Neutral antisite In on the As sublattice (site 2 of 2) in As2GaIn4Sb3 (Cm) (30-site supercell, all Δμ = 0 relative to the elemental phases) was studied in DFT-PBEsol, where its defect formation enthalpy ΔH_f equals 1.58 eV.
Within DFT-PBE, a neutral O vacancy defect (next to 2 Ta and 1 W) in O4TaW (P-421m) (24-site supercell, all Δμ = 0 relative to the elemental phases) (remark: doubtful: the cell isn't fully relaxed) is found to have a defect formation enthalpy ΔH_f of 5.66 eV.
Within DFT-r2SCAN, a neutral Si-on-Pt antisite (site 4 of 4) in Pt4GeSi3 (Pm) (32-atom cell, from the pure elements) is found to have a defect formation enthalpy ΔH_f of 3.22 eV.
A neutral Pd vacancy defect in PdPtSe4 (P21/c) (24-site supercell, all Δμ = 0 relative to the elemental phases) was studied in PET-MAD-S 1.6 (machine-learned potential), where its defect formation enthalpy ΔH_f equals 1.98 eV.
A neutral O vacancy defect (next to 2 Ti) in Ba2O4Ti (I4/mmm) (35-site supercell, all Δμ = 0 relative to the elemental phases) was studied in DFT-PBEsol, where its defect formation enthalpy ΔH_f equals 5.50 eV.
Within MACE-MPA-0 (machine-learned potential), neutral antisite Mg on the La sublattice (10-fold site) in La4MgOS6 (P63mc) (24-site supercell, all Δμ = 0 relative to the elemental phases) is found to have a defect formation enthalpy ΔH_f of 3.20 eV.
A neutral Rb vacancy defect in Cl6PbRb2 (Fm-3m) (36-site supercell, all Δμ = 0 relative to the elemental phases) was studied in DFT (LDA) (remark: doubtful: it includes the strain energy of another functional's geometry), where its defect formation enthalpy ΔH_f equals 5.63 eV.
Within SevenNet-l3i5+D3(BJ) (machine-learned potential), a neutral Zr-on-Si antisite (site 2 of 2) in HfZrSi2O8 (I-4m2) (36-atom cell, from the pure elements) is found to have a defect formation enthalpy ΔH_f of 1.88 eV.
Neutral antisite Si on the Ti sublattice in SiTi (Cmmm) (titanium-rich, 32 atoms/cell) was studied in PET-OMAD-S (machine-learned potential), where its defect formation enthalpy ΔH_f equals 2.14 eV.
A neutral Bi vacancy defect in Bi2CaMg2 (P-3m1) (30-site supercell, all Δμ = 0 relative to the elemental phases) was studied in PBE+D3(BJ) (remark: doubtful: it includes the strain energy of another functional's geometry), where its defect formation enthalpy ΔH_f equals 3.01 eV.
Within PET-OMat-S (machine-learned potential), a neutral Al-on-Sb antisite (site 4 of 6) in InGaAl4Sb6 (P3m1) (36-atom cell, from the pure elements) is found to have a defect formation enthalpy ΔH_f of 1.61 eV.
A neutral native Si interstitial in Si (I41/amd) ((001) biaxial strain ε = +1%, 32-atom cell, relative to the pure elements) was studied in GFN1-xTB (tight binding), where its defect formation enthalpy ΔH_f equals 3.48 eV.
A neutral Hf vacancy defect (site 3 of 3) in Hf3SSe5 (P3m1) (63-site supercell, all Δμ = 0 relative to the elemental phases) was studied in r²SCAN+rVV10 (remark: doubtful: it includes the strain energy of another functional's geometry), where its defect formation enthalpy ΔH_f equals 7.80 eV.
Within DFT-PBEsol, a neutral Au vacancy defect in AuNi2Sn (Fm-3m) (32-site supercell, all Δμ = 0 relative to the elemental phases) is found to have a defect formation enthalpy ΔH_f of 1.15 eV.
A neutral Ga-on-In antisite (next to 3 As and 1 P) in In3GaPAs3 (Pmm2) (32-atom cell, from the pure elements) was studied in PET-OMat-S (machine-learned potential), where its defect formation enthalpy ΔH_f equals -0.17 eV.
A neutral B vacancy defect in BCoNi (Fmmm) (biaxial ε_∥ = -2.4% on (100) ≡ {001}_tet, 24 atoms/cell, μ_i from the pure elements) was studied in MS2 (remark: doubtful: it includes the strain energy of another functional's geometry), where its defect formation enthalpy ΔH_f equals 0.92 eV.
A neutral native Al interstitial in AlAsGaSb (R3m) (28-site supercell, all Δμ = 0 relative to the elemental phases) was studied in PET-MAD-S 1.6 (machine-learned potential), where its defect formation enthalpy ΔH_f equals 1.88 eV.
A neutral N vacancy defect (next to 6 Sc) in GaN3Sc2 (P-3m1) (-0.5% equibiaxial strain in (0001) ∥ cubic {111}, supercell size: 24 atoms, pure elemental reservoirs) was studied in DFT-PBEsol, where its defect formation enthalpy ΔH_f equals 4.29 eV.
Within PBE+D3(BJ), neutral antisite Te on the Se sublattice in Sb2Se2Te (R-3m) (35-site supercell, all Δμ = 0 relative to the elemental phases) is found to have a defect formation enthalpy ΔH_f of 0.23 eV.
Within DFT-PBE, a neutral Zr vacancy defect (next to 2 C and 4 N) in CN2Zr3 (P-1) (24-site supercell, all Δμ = 0 relative to the elemental phases) is found to have a defect formation enthalpy ΔH_f of 4.77 eV.
A neutral P-on-As antisite (next to 1 Al and 3 In) in In3Al2PAs4 (Cm) (30-atom cell, from the pure elements) was studied in DFT-PBEsol, where its defect formation enthalpy ΔH_f equals -0.15 eV.
Neutral antisite Si on the Ge sublattice in Ge3N8Si3 (R-3m) (28-site supercell, all Δμ = 0 relative to the elemental phases) was studied in LAK (remark: doubtful: it includes the strain energy of another functional's geometry), where its defect formation enthalpy ΔH_f equals -2.37 eV.
Within r²SCAN+rVV10, neutral antisite Mo on the Te sublattice in Mo2S3Te (P3m1) (24-site supercell, all Δμ = 0 relative to the elemental phases) is found to have a defect formation enthalpy ΔH_f of 3.49 eV.
A neutral Zn vacancy defect in MgO2Zn (P3m1) ((0001) biaxial strain ε = +1.5%, 36-atom cell, relative to the pure elements) was studied in DFT (LDA), where its defect formation enthalpy ΔH_f equals 6.09 eV.
A neutral W vacancy defect (site 2 of 4) in S3Se5W4 (P3m1) (36-site supercell, all Δμ = 0 relative to the elemental phases) was studied in PBE+D3(BJ), where its defect formation enthalpy ΔH_f equals 5.25 eV.
Within PBEsol+D3(BJ), neutral antisite Se on the Cd sublattice (next to 3 Se and 1 Te) in Cd3Se2Te (Cmc21) (36-site supercell, all Δμ = 0 relative to the elemental phases) (remark: doubtful: it includes the strain energy of another functional's geometry) is found to have a defect formation enthalpy ΔH_f of 2.28 eV.
Within DFT-PBEsol, neutral antisite As on the Ga sublattice in AsGa (gallium-rich, 32 atoms/cell) is found to have a defect formation enthalpy ΔH_f of 2.67 eV.
Within MACE-MPA-0 (machine-learned potential), a neutral H interstitial in W2MoS6 (Cm) (36-atom cell, from the pure elements) (remark: doubtful: it includes the strain energy of another functional's geometry) is found to have a defect formation enthalpy ΔH_f of 0.69 eV.
A neutral S vacancy defect in SSe3TaW (P3m1) (24-site supercell, all Δμ = 0 relative to the elemental phases) was studied in PET-OMat-S (machine-learned potential) (remark: doubtful: it includes the strain energy of another functional's geometry), where its defect formation enthalpy ΔH_f equals 3.05 eV.
Within DFT-r2SCAN, a neutral In vacancy defect (site 2 of 2) in defect chalcopyrite In2Te4Zn (35-site supercell, all Δμ = 0 relative to the elemental phases) (remark: doubtful: it includes the strain energy of another functional's geometry) is found to have a defect formation enthalpy ΔH_f of 2.45 eV.
A neutral Al-on-As antisite (site 1 of 2) in Al4As2PSb (Pm) (32-atom cell, from the pure elements) was studied in LAK (remark: doubtful: it includes the strain energy of another functional's geometry), where its defect formation enthalpy ΔH_f equals 3.77 eV.
A neutral S vacancy defect (next to 3 Ti) in S4SnTi (P-3m1) (24-site supercell, all Δμ = 0 relative to the elemental phases) was studied in SevenNet-l3i5 (machine-learned potential) (remark: doubtful: it includes the strain energy of another functional's geometry), where its defect formation enthalpy ΔH_f equals 1.79 eV.